Computed values

* MgSb2 (Pna21): MACE-MPA-0 (machine-learned potential) ΔE<sub>f</sub> -0.12 eV per atom
* Ga<sub>3</sub>Hf<sub>2</sub>N<sub>3</sub>Zr<sub>4</sub> (P1, No. 1): PET-OMAD-S (machine-learned potential) ΔE<sub>f</sub> -1.26 eV per atom